Calculations on the gas-phase reaction Si(CH3)3(OCH3) + SiH(OSiH3)3 → SiH(CH3)3 + Si(OCH3)(OSiH3)3 (second reactant: a molecular model of a hydride; surface modeled: silica) with ωB97M-V//ωB97X-D3(BJ) yield an Eckart tunnelling correction κ for the highest-energy TS at 100 °C of 1, an Eckart tunnelling correction κ for the highest-energy TS at 200 °C of 1, an Eckart tunnelling correction κ for the highest-energy TS at 300 °C of 1 and an Eckart tunnelling correction κ for the highest-energy TS at 400 °C of 1.
Calculations on the protonolysis reaction WOF4(g) + N2H4(g) → WO(NH2NH)F3(g) + HF(g) with ωB97M-V//ωB97X-D3(BJ) yield an Eckart tunnelling correction κ for the highest-energy TS at 100 °C of 1, an Eckart tunnelling correction κ for the highest-energy TS at 200 °C of 1, an Eckart tunnelling correction κ for the highest-energy TS at 300 °C of 1 and an Eckart tunnelling correction κ for the highest-energy TS at 400 °C of 1.
Calculations on the gas-phase oxidative addition Ir(acac)(cod) + HI → IrH(acac)(cod)I (acac: acetylacetonate, cod: 1,5-cyclooctadiene) with ωB97M-V//ωB97X-D3(BJ) yield an Eckart tunnelling correction κ for the highest-energy TS at 100 °C of 1, an Eckart tunnelling correction κ for the highest-energy TS at 200 °C of 1, an Eckart tunnelling correction κ for the highest-energy TS at 300 °C of 1 and an Eckart tunnelling correction κ for the highest-energy TS at 400 °C of 1.
With ωB97M-V//ωB97X-D3(BJ), we obtain for the gas-phase ligand exchange Pt(MeCp)(CH3)3 + AlCl3 → Pt(CH3)3Cl + Al(MeCp)Cl2 an Eckart tunnelling correction κ for the highest-energy TS at 100 °C of 1, an Eckart tunnelling correction κ for the highest-energy TS at 200 °C of 1, an Eckart tunnelling correction κ for the highest-energy TS at 300 °C of 1 and an Eckart tunnelling correction κ for the highest-energy TS at 400 °C of 1.
With ωB97M-V//ωB97X-D3(BJ), we obtain for the gas-phase silylation SiH2Cl2 + Si2H6 → SiH3SiHCl2 + SiH4 an Eckart tunnelling correction κ for the highest-energy TS at 100 °C of 1.1, an Eckart tunnelling correction κ for the highest-energy TS at 200 °C of 1, an Eckart tunnelling correction κ for the highest-energy TS at 300 °C of 1 and an Eckart tunnelling correction κ for the highest-energy TS at 400 °C of 1.
Calculations on the gas-phase reaction Hf(CH3)2Cp2 + SiH(OSiH3)3 → HfH(CH3)2Cp + Si(OSiH3)3(cyclo[CHCHCHCHCH]) (second reactant: a molecular model of a hydride; surface modeled: silica) with ωB97M-V//ωB97X-D3(BJ) (remark: another of the model's groups binds in the highest saddle, which may lie too low) yield an Eckart tunnelling correction κ for the highest-energy TS at 100 °C of 1, an Eckart tunnelling correction κ for the highest-energy TS at 200 °C of 1, an Eckart tunnelling correction κ for the highest-energy TS at 300 °C of 1 and an Eckart tunnelling correction κ for the highest-energy TS at 400 °C of 1.
Calculations on the gas-phase reaction Hf(N(CH3)2)3Cp + SiH3OH → Hf(N(CH3)2)2(OSiH3)Cp + HN(CH3)2 (second reactant: a molecular model of a lone silanol, in its smallest model; surface modeled: silica) with ωB97M-V//ωB97X-D3(BJ) yield an Eckart tunnelling correction κ for the highest-energy TS at 100 °C of 1, an Eckart tunnelling correction κ for the highest-energy TS at 200 °C of 1, an Eckart tunnelling correction κ for the highest-energy TS at 300 °C of 1 and an Eckart tunnelling correction κ for the highest-energy TS at 400 °C of 1.
Calculations on the gas-phase abstraction Cu(iPr-amd) + H → Cu(CH3CH(CH3)NC(CH2)NCH(CH3)CH3) + H2 (iPr-amd: N,N'-diisopropylacetamidinate) with ωB97M-V//ωB97X-D3(BJ) yield an Eckart tunnelling correction κ for the highest-energy TS at 100 °C of 4.5, an Eckart tunnelling correction κ for the highest-energy TS at 200 °C of 2.5, an Eckart tunnelling correction κ for the highest-energy TS at 300 °C of 1.9 and an Eckart tunnelling correction κ for the highest-energy TS at 400 °C of 1.6.
With ωB97M-V//ωB97X-D3(BJ), we obtain for the gas-phase silylation CoCp(CO)2 + SiH4 → Co(SiH3)(CO)2 + CpH an Eckart tunnelling factor for the highest-energy transition state of the triplet pathway at 100 °C of 1, an Eckart tunnelling factor for the highest-energy transition state of the triplet pathway at 200 °C of 1, an Eckart tunnelling factor for the highest-energy transition state of the triplet pathway at 300 °C of 1 and an Eckart tunnelling factor for the highest-energy transition state of the triplet pathway at 400 °C of 1.
With ωB97M-V//ωB97X-D3(BJ), we obtain for the gas-phase ligand exchange Al(CH3CH(CH3)O)(CH3)2 + Si2H6 → AlH(CH3)2 + CH3CH(CH3)OSiH2SiH3 an Eckart tunnelling correction κ for the highest-energy TS at 100 °C of 1, an Eckart tunnelling correction κ for the highest-energy TS at 200 °C of 1, an Eckart tunnelling correction κ for the highest-energy TS at 300 °C of 1 and an Eckart tunnelling correction κ for the highest-energy TS at 400 °C of 1.
With ωB97M-V//ωB97X-D3(BJ), we obtain for the gas-phase reaction Hf(CH3O)3Cp + cyclo[NHSiH2NHSiH2] → Hf(NHSiH2NHSiH2(cyclo[CHCHCHCHCH]))(CH3O)3 (second reactant: a molecular model of a silazane ring of two Si; surface modeled: silicon nitride) (remark: another of the model's groups binds in the highest saddle, which may lie too low) an Eckart tunnelling correction κ for the highest-energy TS at 100 °C of 1, an Eckart tunnelling correction κ for the highest-energy TS at 200 °C of 1, an Eckart tunnelling correction κ for the highest-energy TS at 300 °C of 1 and an Eckart tunnelling correction κ for the highest-energy TS at 400 °C of 1.
With ωB97M-V//ωB97X-D3(BJ), we obtain for the gas-phase ligand redistribution reaction Si(CH3)3(N(CH3)2) + BH3 → SiH(CH3)2(N(CH3)2) + BH2CH3 an Eckart tunnelling correction κ for the highest-energy TS at 100 °C of 1, an Eckart tunnelling correction κ for the highest-energy TS at 200 °C of 1, an Eckart tunnelling correction κ for the highest-energy TS at 300 °C of 1 and an Eckart tunnelling correction κ for the highest-energy TS at 400 °C of 1.
Calculations on the gas-phase addition MoO2Br2 + BH3 → MoH(O)(BH2O)Br2 with ωB97M-V//ωB97X-D3(BJ) yield an Eckart tunnelling correction κ for the highest-energy TS at 100 °C of 1, an Eckart tunnelling correction κ for the highest-energy TS at 200 °C of 1, an Eckart tunnelling correction κ for the highest-energy TS at 300 °C of 1 and an Eckart tunnelling correction κ for the highest-energy TS at 400 °C of 1.
With ωB97M-V//ωB97X-D3(BJ), we obtain for the gas-phase reaction HfCpCl3 + cyclo[NHSiH2NHSiH2] → Hf(cyclo[NSiH2NHSiH2])CpCl2 + HCl (second reactant: a molecular model of a silazane ring of two Si; surface modeled: silicon nitride) an Eckart tunnelling correction κ for the highest-energy TS at 100 °C of 1, an Eckart tunnelling correction κ for the highest-energy TS at 200 °C of 1, an Eckart tunnelling correction κ for the highest-energy TS at 300 °C of 1 and an Eckart tunnelling correction κ for the highest-energy TS at 400 °C of 1.
With ωB97M-V//ωB97X-D3(BJ), we obtain for the gas-phase silylation Si(CH3)4 + Si2H6 → CH3Si(CH3)2SiH3 + SiH3CH3 an Eckart tunnelling correction κ for the highest-energy TS at 100 °C of 1.1, an Eckart tunnelling correction κ for the highest-energy TS at 200 °C of 1.1, an Eckart tunnelling correction κ for the highest-energy TS at 300 °C of 1 and an Eckart tunnelling correction κ for the highest-energy TS at 400 °C of 1.
With ωB97M-V//ωB97X-D3(BJ), we obtain for the gas-phase reaction MoF6 + Si(OH)(NH2)3 → Mo(OSi(NH2)3)F5 + HF (second reactant: a molecular model of a silanol on nitride; surface modeled: silicon nitride) an Eckart tunnelling correction κ for the highest-energy TS at 100 °C of 1.2, an Eckart tunnelling correction κ for the highest-energy TS at 200 °C of 1.1, an Eckart tunnelling correction κ for the highest-energy TS at 300 °C of 1.1 and an Eckart tunnelling correction κ for the highest-energy TS at 400 °C of 1.1.